Simulation summary

In the lab, CuCl (F-43m) shows a density of 4.14 g/cm³ (γ, zincblende) and a cohesive energy of 143 kcal/mol (four-coordinate structure). At the r²SCAN level, γ-copper monochloride shows a density of 4.28 g/cm³, an energy above competing phases of 53 meV/atom and a cohesive energy of 3.15 eV/atom. At the r²SCAN level, Ti3S [Cmcm, No. 63] (non-spin-polarized) shows a volume of 15.0 Å³ per atom.